DFT results

formula  symmetry  functional  result
MgGeN2  P3m1  PET-MAD-S 1.6 (machine-learned potential)  elastic tensor component C44 66.22 GPa; νH 0.246; polycrystalline longitudinal sound velocity 7.566 km s⁻¹; transverse acoustic velocity vT in polycrystalline form 4.393 km s⁻¹; Debye temperature ΘD from the average sound velocity 634.6 K
CoZnTe2  R3m  MACE-MPA-0 (machine-learned potential)  elastic tensor component C44 16.69 GPa; νH 0.319; polycrystalline longitudinal sound velocity 3.289 km s⁻¹; transverse acoustic velocity vT in polycrystalline form 1.696 km s⁻¹; Debye temperature ΘD from the average sound velocity 189.4 K
rhombohedral InScGaAlO₆  R3, #146  DFT-LDA  elastic tensor component C44 93.81 GPa; largest normal-mode wavenumber at the simulation cell's Brillouin-zone center 688.2 1/cm; alloy formation enthalpy from the R3 parent compounds InGa₂AlO₆ and InSc₂AlO₆ 2.380 meV per atom; νH 0.306; polycrystalline longitudinal sound velocity 7.731 km s⁻¹; transverse acoustic velocity vT in polycrystalline form 4.085 km s⁻¹
rhombohedral CdInAlO₄  R3m, #160  SevenNet-0+D3(BJ) (machine-learned potential)  elastic tensor component C44 18.79 GPa; νH 0.404; polycrystalline longitudinal sound velocity 5.697 km s⁻¹; transverse acoustic velocity vT in polycrystalline form 2.287 km s⁻¹; Debye temperature ΘD from the average sound velocity 332.4 K